{"formula": "rhombohedral La4Cu4S7O", "sg": "R3m", "xc": "DFT (PBEsol)", "remark": "doubtful: the cell and its end members may not have kept one structure", "energy of mixing from LaCuO2 and LaCuS2 in the R-3m structure [meV/atom]": 30.69}